First-principles data

formula; method; remark; result
LaB6 (111) (Pm-3m) deposited on Sb2Te3 (0001) (R-3m); r2SCAN+rVV10; this method failed a lab check: work of separation; work of separation 0.451 J/m²
MgSe (100) (Fm-3m) deposited on V2MoO8 (100) (Cmm2); r2SCAN+rVV10; -; "work of separation 0.923 J/m²; shortest distance across 1.99 Å; interface dipole -1.34 eV"
LaAlO3 (0001) (R-3c) deposited on La4Ti3O12 (0001) (R-3); r2SCAN+rVV10; -; "work of separation 1.53 J/m²; shortest distance across 2.30 Å; interface dipole 0.314 eV"
MgGeN2 (010) (Pna2_1) deposited on HfSe3 (001) (P2_1/m); r2SCAN+rVV10; -; "work of separation 0.360 J/m²; shortest distance across 2.89 Å; interface dipole 0.354 eV"
Ti6O (0001) (P-31c) deposited on MoS2 (0001) (P6_3/mmc); r2SCAN+rVV10; -; "shortest distance across 2.32 Å; interface dipole -0.473 eV"
P2/c InTaO4(11-1) on P21/c Ba2TiO4(001), fit 2; r2SCAN+rVV10 with HSE06 band edges; -; "valence offset (film less substrate) -0.841 eV; conduction offset (film less substrate) -1.25 eV"
monolayer SnSe2 stacked on monolayer MoSe2; HSE06 with r2SCAN's spin-orbit shift; -; "calculated lower sheet's gap 1.79 eV; calculated upper sheet's gap 1.45 eV"
Mg (0001) (P6_3/mmc) deposited on V3Ge (111) (Pm-3n); r2SCAN+rVV10; -; "work of separation 2.27 J/m²; shortest distance across 2.73 Å; contact potential -0.0405 eV"